DFT results

PBEsol run on α-titanium, -0.8% (0001) biaxial strain finished: basal-plane ρλ = 12.55 10⁻¹⁶ Ω m², out-of-plane (c-axis) ρλ product = 9.565 10⁻¹⁶ Ω m², energy difference ΔE with respect to the unstrained lattice = 1.369 meV per atom, average in-plane stress (tensile positive) = -1.584 GPa
LDA (VWN) run on MoSb [P-6m2] finished: basal-plane ρλ = 14.70 10⁻¹⁶ Ω m², out-of-plane (c-axis) ρλ product = 13.66 10⁻¹⁶ Ω m²
PBEsol run on C2HfNTi2 [P-3m1] finished: basal-plane ρλ = 12.10 10⁻¹⁶ Ω m², out-of-plane (c-axis) ρλ product = 14.82 10⁻¹⁶ Ω m², polycrystalline Poisson's ratio ν (Hill average) = 0.201, isotropic aggregate VP = 8.044 km/s, speed of sound (shear waves, polycrystal) = 4.923 km/s, θD from elastic constants = 739.5 K
PBEsol run on NbW2 [I4/mmm] finished: basal-plane ρλ = 8.699 10⁻¹⁶ Ω m², out-of-plane (c-axis) ρλ product = 10.30 10⁻¹⁶ Ω m²
r2SCAN run on GeRuTi [P4/nmm] finished: basal-plane ρλ = 20.18 10⁻¹⁶ Ω m², out-of-plane (c-axis) ρλ product = 26.81 10⁻¹⁶ Ω m², polycrystalline Poisson's ratio ν (Hill average) = 0.323, isotropic aggregate VP = 5.433 km/s, speed of sound (shear waves, polycrystal) = 2.780 km/s, θD from elastic constants = 367.1 K
r2SCAN run on AlB2-type ScB2 [P6/mmm], at 1.5 GPa finished: basal-plane ρλ = 9.871 10⁻¹⁶ Ω m², out-of-plane (c-axis) ρλ product = 11.95 10⁻¹⁶ Ω m²
PBEsol run on rock-salt NbC [Fm-3m], -0.75% uniaxial strain along [001] finished: basal-plane ρλ = 7.088 10⁻¹⁶ Ω m², out-of-plane (c-axis) ρλ product = 6.972 10⁻¹⁶ Ω m², energy difference ΔE with respect to the unstrained lattice = 1.294 meV per atom, axial stress under uniaxial loading (tensile positive) = -5.247 GPa
PBE run on bcc tantalum metal, -0.75% (001) biaxial strain finished: basal-plane ρλ = 4.203 10⁻¹⁶ Ω m², out-of-plane (c-axis) ρλ product = 4.369 10⁻¹⁶ Ω m², energy difference ΔE with respect to the unstrained lattice = 1.370 meV per atom, average in-plane stress (tensile positive) = -1.701 GPa
r2SCAN run on Mo [Im-3m], +3% uniaxial strain along [111] finished: basal-plane ρλ = 6.376 10⁻¹⁶ Ω m², out-of-plane (c-axis) ρλ product = 6.258 10⁻¹⁶ Ω m², energy difference ΔE with respect to the unstrained lattice = 11.39 meV per atom, axial stress under uniaxial loading (tensile positive) = 7.052 GPa
r2SCAN run on copper (Cu), -0.8% (001) biaxial strain finished: basal-plane ρλ = 6.547 10⁻¹⁶ Ω m², out-of-plane (c-axis) ρλ product = 6.499 10⁻¹⁶ Ω m², energy difference ΔE with respect to the unstrained lattice = 0.534 meV per atom, average in-plane stress (tensile positive) = -1.101 GPa
PBEsol run on hexagonal close-packed rhenium, +1.2% (0001) biaxial strain finished: basal-plane ρλ = 6.683 10⁻¹⁶ Ω m², out-of-plane (c-axis) ρλ product = 4.550 10⁻¹⁶ Ω m², energy difference ΔE with respect to the unstrained lattice = 9.808 meV per atom, average in-plane stress (tensile positive) = 8.370 GPa
PBEsol run on NbRu3Al2 [P-3m1] finished: basal-plane ρλ = 14.77 10⁻¹⁶ Ω m², out-of-plane (c-axis) ρλ product = 17.37 10⁻¹⁶ Ω m², polycrystalline Poisson's ratio ν (Hill average) = 0.292, isotropic aggregate VP = 6.633 km/s, speed of sound (shear waves, polycrystal) = 3.597 km/s, θD from elastic constants = 496.1 K